Computed values

With DFT (r2SCAN), we obtain for sodium chromium oxide (C2/m) a shear modulus (Hill average) of 91.50 GPa, a Young's modulus (Hill average) of 224.6 GPa, a largest spin moment on one atom of 2.418 μB, a Poisson's ratio (Hill average) of 0.227, a longitudinal speed of sound in a polycrystal of 7.682 km/s and a transverse speed of sound in a polycrystal of 4.565 km/s.